Calculated properties

| Compound | Space group | Method | Computed energy gap [eV] |
|---|---|---|---|
| sodalite-type Al6Sr4O12Te | - | HSE06 | 3.8 |
| C2CdN2Se2 | P21/c, No. 14 | TASK | 3.8 |